{"compound": "BiSbS2I2", "space_group": "Pmn21, No. 31", "system": "two-dimensional crystal, 2 layers", "method": "PBE+D3(BJ)", "EA [eV]": 4.01}
{"compound": "Cd2SSe", "space_group": "R3m", "system": "(11-20) surface, 8.4 Å film", "method": "rev-vdW-DF2", "EA [eV]": 4.46}
{"compound": "Pb6SeTe5", "space_group": "P-3m1", "system": "(10-10) surface, 3.9 Å film", "method": "PBEsol", "EA [eV]": 4.06}
{"compound": "HfSSe", "space_group": "P3m1, No. 156", "system": "two-dimensional crystal, 2 layers", "method": "PBEsol", "EA [eV]": 5.12}